First-principles data

the aqueous cleavage of the Si-O bond of Si(OH)3-OSi(OH)3 (a cluster model of SiO2) by H2O2 (keeping its O-O bond), 3 further explicit waters, etchant at 1 mol/L, associative path by r2SCAN-D4/SMD//B3LYP-D4 (remark: this method missed its lab check) → Gibbs energy of the reactant complex relative to the separated reactants (25 °C) 0.3 kJ/mol, Gibbs energy of the first transition state relative to the separated reactants (Si-O forms and H transfer, 25 °C) 56.7 kJ/mol, Gibbs energy of the first intermediate relative to the separated reactants (adduct, 25 °C) 52.3 kJ/mol, Gibbs energy of the second transition state relative to the separated reactants (H transfer, 25 °C) 59.6 kJ/mol, Gibbs energy of the second intermediate relative to the separated reactants (adduct, 25 °C) 64.1 kJ/mol, Gibbs energy of the third transition state relative to the separated reactants (Si-O breaks, 25 °C) 68.7 kJ/mol
polar orthorhombic (Pca21) Hf0.5Zr0.5O2 with Ti on 12.5% of the cation sites, (001) film at 0% biaxial strain, one quasi-random Hf14Zr14Ti4O64 cell by r2SCAN+rVV10 (remark: not checked against measurements) → lattice constant a 5.236 Å, lattice constant b 4.996 Å, lattice constant c 5.037 Å
bare Mo(110), surface Mo atom (bonded to 10 Mo, and to Cl of the adsorbate; level with the adsorbate-free surface's top heavy atom; one of 7 alike) beside reacted SiCl4 (split into ClSi (on Mo) and 3 × Cl (on Mo)), coverage 0.89 per nm² by PBEsol ΔSCF on r2SCAN+rVV10 geometries (remark: its lab check passed, but had no case like this; other products may be lower) → core-level Mo 3d5/2 binding energy (from the Fermi level, calibrated to one measured line) 227.70 eV, core-level Mo 3d5/2 binding-energy shift (relative to the substrate's own line) -0.19 eV
gaseous Ta(GeH3)Cl4, name: tetrachloro(germyl)tantalum by ωB97X-D3(BJ) → zero-point energy 0.791 eV